Calculated properties

According to DFT-r2SCAN, NaPd2H4 (I41/a) has a ΔEf of -0.21 eV atom⁻¹.